Simulation summary

Task: estimate the HSE06 result for LaIrGa3 (I4mm) (with the lattice vectors of LaNiGa3).
Answer: theoretical band gap 0.00 eV

Task: estimate the r2SCAN result for ZnGeO3 (Amm2).
Answer: lowest optical phonon at the zone centre (negative if imaginary) 48.96 cm⁻¹, mean electronic relative permittivity 3.106 and long-wavelength refractive index (mean over directions) 1.762

Q: What does HSE06 give for CsC2O2 (C2/m) (ε_[010] = -1.2%, uniaxial)?
A: The theoretical band gap is 4.21 eV.

Task: estimate the HSEsol result for ScMnAu4 (P4/mmm).
Answer: volume 17.2 Å³ per atom

Q: What does r2SCAN give for CaGa2Se4 (I422)?
A: The electron effective mass is 0.33 electron masses.

Q: What does r2SCAN give for CaC2-type YC2 (ε_[110] = -1%, uniaxial) (remark: without LO-TO splitting)?
A: The highest zone-center phonon is 1678 cm⁻¹.

Task: estimate the PBEsol result for Mg2As2O7 (C2/m) (external pressure of 15 GPa).
Answer: theoretical band gap 3.96 eV

Q: What does DD-RSH-CAM give for Mg2SeTe (I-42d) (external pressure of 4.5 GPa)?
A: The theoretical smallest direct gap is 4.067 eV.

Q: What does PET-OMat-S (machine-learned potential) give for Na4CuI5 (Immm)?
A: The lowest optical phonon at the zone centre (negative if imaginary) is -83.48 cm⁻¹.

Q: What does r2SCAN give for LiCdAlTe3 (Cm)?
A: The static dielectric constant is 8.9.

Q: What does PBEsol give for Pt2MgGa (P4/mmm) (remark: without LO-TO splitting)?
A: The highest zone-center phonon is 289 cm⁻¹.

Task: estimate the HISS result for InGaAl2Sb4 (I-4).
Answer: theoretical band gap 1.55 eV

Q: What does r2SCAN give for InGa2PSb2 (P3m1) (remark: doubtful; metallic, and in good metals electrons carry most of the heat; the lattice part leaves out scattering by electrons, so may be too high)?
A: The lattice thermal conductivity along the c axis at 300 K is 7.317 W/(m K).

Task: estimate the PBEsol result for Ca3Al4Zn2 (P-62m).
Answer: theoretical band gap 0.00 eV

Q: What does optB88-vdW give for Sn4Se3Te (R-3m) ((0001) plane strained biaxially by +1.5%)?
A: The volume is 30.6 Å³ per atom.

Task: estimate the r2SCAN result for In4BAs3Sb2 (R3m).
Answer: density 5.515 g/cm³, mean distance to the nearest neighbour 2.538 Å, lattice constant a 4.298 Å, lattice constant c 52.98 Å and mean distance from the In site to its 4 nearest neighbours 2.701 Å

Q: What does PBEsol give for MgGeP2 (P-4m2) (ε_[100] = -0.5%, uniaxial)?
A: The energy relative to the unstrained cell is 0.184 meV/atom and the uniaxial stress, positive in tension is -0.530 GPa.

Q: What does HISS give for Ba2CaNbO6 (C2/m) (-4.5% uniaxial strain along [100])?
A: The volume is 14.9 Å³ per atom.

Q: What does PBEsol+DMFT give for CuAl2-type Ta2Ni (I4/mcm) (+1% biaxial strain in the (100) plane)?
A: The largest lasting moment of a d shell in the paramagnet is 0.054 μB, the largest instantaneous moment of a d shell is 1.084 μB and the mass enhancement of the quasiparticles is 1.052.

Task: estimate the PBEsol result for BaSr3S4 (Cmmm).
Answer: volume 27.9 Å³ per atom

Q: What does PET-OMAD-S (machine-learned potential) give for ilmenite MgSnO3?
A: The shear modulus (Hill average) is 76.28 GPa, the Young's modulus (Hill average) is 195.4 GPa, the elastic constant C11 is 282.7 GPa, the elastic constant C12 is 122.1 GPa, the elastic constant C13 is 83.12 GPa and the elastic constant C33 is 215.4 GPa.

Q: What does PBEsol on HSE06 bands + SOC give for zinc-blende MgS?
A: The electron mobility at 300 K (mean over directions) is 237.7 cm²/(V s).

Task: estimate the MACE-MPA-0 (machine-learned potential) result for Ga2Al2BN5 (Imm2).
Answer: elastic Debye temperature 708.7 K

Task: estimate the r2SCAN result for Sr2Ta2O7 (C2/m) (remark: doubtful).
Answer: electron effective mass 2.10 electron masses